{"compound": "melt-quenched amorphous In2O3-Ga2O3-GeO2 (30.5 mol% GeO2 and 15.3 mol% Ga2O3, balance In2O3)", "method": "r2SCAN meta-GGA", "remark": "a learned potential made the glass", "static dielectric constant": 13.8}
{"compound": "melt-quenched amorphous La2O3-Nb2O5-SiO2 (28.9 mol% Nb2O5 and 24.6 mol% SiO2, balance La2O3)", "method": "r2SCAN meta-GGA", "remark": "a learned potential made the glass", "static dielectric constant": 21.1}
{"compound": "melt-quenched amorphous La2O3-TiO2-Nb2O5 (25.9 mol% La2O3 and 22.2 mol% Nb2O5, balance TiO2)", "method": "r2SCAN meta-GGA", "remark": "a learned potential made the glass", "static dielectric constant": 25.5}
{"compound": "melt-quenched amorphous Al2O3/MgO-doped SiO2 (12.4 mol% Al2O3 and 5.6 mol% MgO)", "method": "r2SCAN meta-GGA", "remark": "a learned potential made the glass", "static dielectric constant": 4.59}